| crystal | space group | system | method | result |
|---|---|---|---|---|
| V3SnGe5 | C2 | - | DFT (r2SCAN) | density of states within about 0.2 eV of the Fermi energy 0.594 states/eV per atom |
| MoSrNO$_{2}$ | P4/mmm | - | SOGGA | density of states within about 0.2 eV of the Fermi energy 0.214 states/eV per atom |
| PtPd$_{3}$V$_{4}$ | Fmm2 | same cell size and shape as Ti$_{4}$Pd$_{3}$Pt | SOGGA | density of states within about 0.2 eV of the Fermi energy 1.219 states/eV per atom; spin polarization ratio near the Fermi energy -17.02 %; largest local spin magnetic moment μ$_{spin}$ 0.442 μB |
| Ta4IrZn3 | Pmmm | on the lattice of Hf4IrZn3 | DFT (PBEsol) | density of states within about 0.2 eV of the Fermi energy 1.012 states/eV per atom |